G₀W₀@r2SCAN, before the exciton predicts that Zr3SnO8 (space group P-43m, cubic) has a calculated E_g (G0W0, no excitonic correction) of 6.07 eV.

DFT-r2SCAN predicts that Ti4C3N (space group Pm-3m, cubic) (wavelength: 633, thickness: 10) has a CIELAB yellow-blue coordinate b* of -6, a CIE 1976 a,b chroma of 6, a fraction of incident solar radiation absorbed by a flat surface of 52 %, a visible light transmittance of a film 10 nm thick of 34 %, a hyperbolic bandwidth of 0.00 eV and a reflectivity difference ΔR between polarisations at λ = 633 nm of 0 points.

DFT-HSE06 gives CuZn9S9I (space group Pmc21) a calculated direct band gap of 2.13 eV.

DFT-r2SCAN predicts that SrZnO2 (space group Pnma, orthorhombic) has a density ρ of 5.58 g/cc, a ΔE vs. competing phases of -13 meV per atom and an atomisation energy per atom of 4.54 eV/atom.

HSE06, on the structure from r2SCAN+rVV10 gives GdSb17As6TeS35 (space group P1, triclinic) a HSE06 electronic dielectric constant of 9.66.

r2SCAN+rVV10 predicts that the (10-11) surface of Ge4TeSe3 (space group R3m) has an E_surf of 0.39 J m⁻².

DFT-r2SCAN predicts that IrIn3 (space group P42/mnm) has a K_0 of 96 GPa.

DFT-r2SCAN predicts that Ta5HgBi2(001) surface (space group P4/mmm, tetragonal) (remark: on the Bi side of (001), next to Ta) has a r2SCAN energy of H2 fragments coadsorbed on neighboring sites of 0.03 eV.